Computed values

SevenNet-0 (machine-learned potential) gives PdNiZn2 (space group P4/mmm) a V/N of 13.4 Å³ per atom. PET-OMat-S (machine-learned potential) predicts that In3GaN4 (space group Pm) (+1.6% uniaxial strain along [010], other dimensions held) has an E_strain of 2.493 meV atom⁻¹ and a σ (uniaxial, tension positive) of 3.288 GPa. TPSS predicts that InAlSb2 (space group P-4m2) (biaxially strained by -1.5% in the (001) plane) has a V/N of 32.2 Å³ per atom. PBEsol predicts that Mg4TiSiO8 (space group P3m1) has a V/N of 10.9 Å³ per atom. r2SCAN predicts that half-Heusler TiPtGe has a min. optical phonon freq. at Γ (imag. as negative) of 196.2 cm⁻¹. PBEsol predicts that D022 NbAl3 (biaxially strained by +0.75% in the (001) plane) has a min. optical phonon freq. at Γ (imag. as negative) of 172.7 cm⁻¹. PBE gives zinc-blende GaP a G_VRH of 51.19 GPa, an isotropic Young's modulus in the Voigt–Reuss–Hill (VRH) scheme of 125.6 GPa, an elastic modulus C11 of 125.0 GPa, an elastic modulus C12 of 52.31 GPa and an elastic modulus C44 of 64.41 GPa. In experiments on GaP (F-43m), the shear modulus is 56.5 GPa, the Young's modulus is 142 GPa, the C11 is 141.2 GPa (zincblende, single crystal, 300 K, n-type, 1-8e16 cm-3), the C12 is 62.5 GPa (cubic, single crystal) and the C44 is 70.33 GPa (single crystal, 300 K). optB88-vdW predicts that WN (space group Fm-3m) has a mean density of states in a window of roughly ±0.2 eV centred on EF of 0.673 states/eV per atom, an average band velocity magnitude at EF of 8.013 10⁵ m/s and an E − EWZ of 405.3 meV atom⁻¹. PBE predicts that PbSi5C6 (space group P3m1) (-2.4% biaxial strain in the (0001) plane) has a lattice parameter a of 3.118 Å, a c-axis length of 15.98 Å, a crystal density of 5.179 g/cm3, a mean distance to the closest neighbouring atom of 1.904 Å, a distance from lead to the closest atom in its first coordination shell of 2.130 Å and a maximum first-shell Pb–neighbour separation r_max of 2.306 Å. PBEsol gives Gd2O2Se (space group P-3m1) a largest local magnetic moment (spin contribution) of 6.781 μ_B. LDA predicts that AuMn (space group Pm-3m) (remark: not the ground state) has a density of states at the Fermi level of 0.713 states/eV per atom, an average band velocity magnitude at EF of 5.596 10⁵ m/s, a spin polarization near the Fermi level of -52.25 % and a largest local magnetic moment (spin contribution) of 3.634 μ_B. Experiment gives AuMn (phase not stated) an ordered moment of 4.6 μB (for Mn, neutron diffraction). PBE predicts that L12 TiPt3 (remark: doubtful) has a mean density of states in a window of roughly ±0.2 eV centred on EF of 0.366 states/eV per atom. rev-vdW-DF2 predicts that In2TeSe (space group Cm) (under +2.25% shear between [001] and [010]) (remark: doubtful: the gap is so narrow that the bands may be crossed or inverted) has a calculated energy gap of 0.08 eV. PBEsol predicts that MgTiGeO5 (space group Amm2) ((100) plane strained biaxially by +4.5%, remaining dimensions unchanged) has an E_strain of 52.16 meV atom⁻¹ and a mean in-plane normal stress in the tension-positive convention of 14.93 GPa. PBEsol predicts that Ta2VN3 (space group P-6) has a formation energy per atom of -1.22 eV/atom. PBE gives TaTiSi2 (space group Cmmm) a crystal density of 7.708 g/cm3, a mean distance to the closest neighbouring atom of 2.579 Å, a lattice parameter a of 3.572 Å, a lattice parameter b of 4.561 Å, a c-axis length of 7.536 Å and an average Ta-site bond length (12 nearest neighbors) of 2.839 Å. r2SCAN predicts that PbSi3C3Sn (space group P3m1) (biaxially strained by -0.8% in the (0001) plane) has a calculated energy gap of 0.00 eV. RPBE gives La2Rh2In (space group P4/mbm) a mean density of states in a window of roughly ±0.2 eV centred on EF of 0.639 states/eV per atom. PBE+D3(BJ) gives In4Se3S (space group R3m) (pressure: 1 GPa) a volume change of -3.119 %. PBE+D3(BJ) gives In2SeS (space group P-6m2) (biaxially strained by +1% in the (0001) plane) a lattice parameter a of 3.985 Å, a c-axis length of 16.30 Å, a crystal density of 5.048 g/cm3, a mean distance to the closest neighbouring atom of 2.601 Å, a distance from indium to the closest atom in its first coordination shell of 2.557 Å and a maximum first-shell In–neighbour separation r_max of 2.794 Å. PBE gives MnCoPdFe (space group P4mm) a V/N of 13.1 Å³ per atom. PBE predicts that Tl2CrMnCl6 (space group P4/mmm) has a total magnetic moment per atom of 0.90 μB per atom. PBEsol gives Y2Hf3C4P (space group R3m) a crystal density of 9.075 g/cm3, a mean distance to the closest neighbouring atom of 2.365 Å, a lattice parameter a of 3.386 Å, a c-axis length of 43.80 Å and an average distance from the Y site to its first coordination shell of 2.474 Å. PBEsol predicts that CuPt7 (space group Fm-3m) (-1% [110] uniaxial strain) has a crystal density of 20.32 g/cm3, a mean distance to the closest neighbouring atom of 2.719 Å, a distance from platinum to the closest atom in its first coordination shell of 2.719 Å, a maximum first-shell Pt–neighbour separation r_max of 2.751 Å and a mean transverse strain ε_trans of 0.340 %. When unstrained CuPt7 (kitagohaite, Ca7Ge type, Fm-3m) is measured, the density is 19.958 g/cm³ (calculated from X-ray cell). PBEsol predicts that rutile-type ZrO2 has a lattice parameter a of 4.854 Å, a c-axis length of 3.243 Å, a crystal density of 5.356 g/cm3, a mean distance to the closest neighbouring atom of 2.098 Å, a distance from oxygen to the closest atom in its first coordination shell of 2.098 Å and a maximum first-shell O–neighbour separation r_max of 2.100 Å. In the lab, ZrO2 (phase not stated) shows a density of 5.827 g/cm³. MACE-MPA-0 (machine-learned potential) gives Hf3Nb2 (space group P3m1) a min. optical phonon freq. at Γ (imag. as negative) of -102.1 cm⁻¹. RPBE predicts that Sc2GaIn3N6 (space group Cm) has a calculated minimum direct energy gap of 1.551 eV. SevenNet-0 (machine-learned potential) gives Ti3Al3C5 (space group P63/mmc) a G_VRH of 116.7 GPa, an isotropic Young's modulus in the Voigt–Reuss–Hill (VRH) scheme of 292.9 GPa, an elastic modulus C11 of 376.0 GPa, an elastic modulus C12 of 154.0 GPa, an elastic modulus C13 of 106.2 GPa and an elastic modulus C33 of 322.1 GPa. r2SCAN predicts that monoclinic HfO2 (space group P21/c) (+5.4% shear strain between [001] and [010]) has a calculated energy gap of 4.30 eV. As measured, unstrained HfO2 (monoclinic, P21/c) has a band gap of 6.0 eV (approximate). PET-OMat-S (machine-learned potential) predicts that InBP2 (space group P-4m2) has a G_VRH of 45.72 GPa, an isotropic Young's modulus in the Voigt–Reuss–Hill (VRH) scheme of 117.8 GPa, an elastic modulus C11 of 151.7 GPa, an elastic modulus C12 of 48.31 GPa, an elastic modulus C13 of 66.66 GPa and an elastic modulus C33 of 173.4 GPa. HSEsol predicts that SnGeSe2 (space group R-3m) (remark: doubtful: the step to a band edge, which was taken from another method's bands, may not hold here) has a calculated energy gap of 0.00 eV. PET-OMat-S (machine-learned potential) gives PbFe2SnO6 (space group P4/mmm) (remark: without LO-TO splitting) a highest optical phonon frequency at Γ of 566 cm⁻¹.